r2SCAN, with independent particles gives YSnGe in Cmcm a thin-film extinction coefficient (k) at λ = 365 nm of 2.89 and a thin-film refractive index (n) at λ = 365 nm of 2.50.
r2SCAN, with independent particles predicts that FeCo₃Al₂ in P4/mmm has a thin-film extinction coefficient (k) at λ = 365 nm of 2.59 and a thin-film refractive index (n) at λ = 365 nm of 2.19.
r2SCAN, with independent particles predicts that Ho2MnSi2 in C2/m has a thin-film extinction coefficient (k) at λ = 365 nm of 2.24 and a thin-film refractive index (n) at λ = 365 nm of 2.59.
r2SCAN+rVV10, with independent particles predicts that Pt₇Cu₅ in C2/m has a thin-film extinction coefficient (k) at λ = 365 nm of 2.81 and a thin-film refractive index (n) at λ = 365 nm of 1.61.
r2SCAN, with independent particles gives SrCu3As2 in C2/m a thin-film extinction coefficient (k) at λ = 365 nm of 2.08 and a thin-film refractive index (n) at λ = 365 nm of 2.52.
r2SCAN, with independent particles predicts that CaHg₅In₂ in I4/mmm has a thin-film extinction coefficient (k) at λ = 365 nm of 3.26 and a thin-film refractive index (n) at λ = 365 nm of 0.80.
r2SCAN, with independent particles predicts that Mg₂MnGa₆ in R3̄m has a thin-film extinction coefficient (k) at λ = 365 nm of 4.14 and a thin-film refractive index (n) at λ = 365 nm of 2.01.
r2SCAN, with independent particles predicts that Ti₂Te in C2/m has a thin-film extinction coefficient (k) at λ = 365 nm of 2.37 and a thin-film refractive index (n) at λ = 365 nm of 2.63.